First-principles data

A Zn atom (neighbours O at 1.96, 1.97, 2.15 and 2.44 Å; H at 1.68 Å; nearest metal Zn at 2.50 Å; 1.68 Å from the defect) at interstitial H (charge -1; as H on metal; nearest metals Zn at 1.7 Å, Zn at 1.8 Å, Zn at 2.9 Å, In at 3.0 Å and Ga at 3.6 Å) in low-density a-InGaZnO4 model with ρ = 5.24 g·cm⁻³ was studied in LAK on r²SCAN geometries (remark: such values missed their lab check; a learned potential made the glass; usually not the lowest form at this charge; includes a lasting rearrangement of the glass), where its quadrupole coupling C_Q of ⁶⁷Zn equals -19.7 MHz and its field-gradient asymmetry η equals 0.82.